DFT results

1. a-Y₀.₆Al₀.₄O₁.₂₉N₀.₁₄/GaN heterojunction: dielectric-dependent PBE0 (remark: a learned potential made the glass) calculated energy gap of the insulator 5.04 eV
2. a-Ti₀.₉Hf₀.₁O₂/4H-SiC heterojunction: dielectric-dependent PBE0 (remark: a learned potential made the glass) calculated energy gap of the insulator 4.67 eV
3. amorphous AlPO4 on GaN: dielectric-dependent PBE0 (remark: a learned potential made the glass) calculated energy gap of the insulator 9.06 eV
4. a-Si₀.₈Mg₀.₂O₁.₈/GaN heterojunction: dielectric-dependent PBE0 (remark: a learned potential made the glass) calculated energy gap of the insulator 8.71 eV
5. a-Zr₀.₆Y₀.₄O₁.₈/4H-SiC heterojunction: dielectric-dependent PBE0 (remark: a learned potential made the glass) calculated energy gap of the insulator 5.69 eV
6. amorphous Al0.5B0.5O0.33N0.78 on GaN: dielectric-dependent PBE0 (remark: a learned potential made the glass) calculated energy gap of the insulator 5.27 eV
7. a-Ti₀.₈La₀.₂O₁.₆₃N₀.₁₈/4H-SiC heterojunction: dielectric-dependent PBE0 (remark: a learned potential made the glass) calculated energy gap of the insulator 3.95 eV
8. amorphous TaYO4 on GaN: dielectric-dependent PBE0 (remark: a learned potential made the glass) calculated energy gap of the insulator 5.93 eV
9. a-La₀.₅Si₀.₅O₁.₂₇N₀.₃₂/GaN heterojunction: dielectric-dependent PBE0 (remark: a learned potential made the glass) calculated energy gap of the insulator 5.53 eV
10. a-Ge₀.₉Si₀.₁O₁.₇₁N₀.₁₉/GaN heterojunction: dielectric-dependent PBE0 (remark: a learned potential made the glass) calculated energy gap of the insulator 6.13 eV
11. a-Al₀.₉Zn₀.₁O₁.₄₅/GaN heterojunction: dielectric-dependent PBE0 (remark: a learned potential made the glass) calculated energy gap of the insulator 6.82 eV
12. a-Zr₀.₆Ba₀.₄O₁.₆/4H-SiC heterojunction: dielectric-dependent PBE0 (remark: a learned potential made the glass) calculated energy gap of the insulator 5.76 eV
13. a-AlLuO₃/GaN heterojunction: dielectric-dependent PBE0 (remark: a learned potential made the glass) calculated energy gap of the insulator 6.40 eV
14. amorphous Sc0.6Sn0.4O1.7 on 4H-SiC: dielectric-dependent PBE0 (remark: a learned potential made the glass) calculated energy gap of the insulator 4.64 eV
15. a-Si₀.₆Zr₀.₄O₂/GaN heterojunction: dielectric-dependent PBE0 (remark: a learned potential made the glass) calculated energy gap of the insulator 7.75 eV
16. a-Be₀.₉Y₀.₁O₁.₀₅/4H-SiC heterojunction: dielectric-dependent PBE0 (remark: a learned potential made the glass) calculated energy gap of the insulator 7.51 eV
17. a-P₂O₅/4H-SiC heterojunction: dielectric-dependent PBE0 (remark: a learned potential made the glass) calculated energy gap of the insulator 8.91 eV
18. amorphous Ti0.7La0.3O1.85 on GaN: dielectric-dependent PBE0 (remark: a learned potential made the glass) calculated energy gap of the insulator 4.97 eV
19. a-Hf₀.₆Nb₀.₄O₂.₂/4H-SiC heterojunction: dielectric-dependent PBE0 (remark: a learned potential made the glass) calculated energy gap of the insulator 5.51 eV
20. a-Y₀.₆Al₀.₄O₁.₂₉N₀.₁₄/4H-SiC heterojunction: dielectric-dependent PBE0 (remark: a learned potential made the glass) calculated energy gap of the insulator 5.04 eV
21. a-Si₀.₇Tb₀.₃O₁.₁₃N₀.₄₈/GaN heterojunction: dielectric-dependent PBE0 (remark: a learned potential made the glass; 4f levels left out) calculated energy gap of the insulator 6.14 eV
22. a-Y₀.₇Mg₀.₃O₁.₃₅/4H-SiC heterojunction: dielectric-dependent PBE0 (remark: a learned potential made the glass) calculated energy gap of the insulator 5.64 eV
23. a-AlDyO₃/GaN heterojunction: dielectric-dependent PBE0 (remark: a learned potential made the glass; 4f levels left out) calculated energy gap of the insulator 6.30 eV
24. amorphous AlN on 4H-SiC: dielectric-dependent PBE0 (remark: a learned potential made the glass) calculated energy gap of the insulator 3.64 eV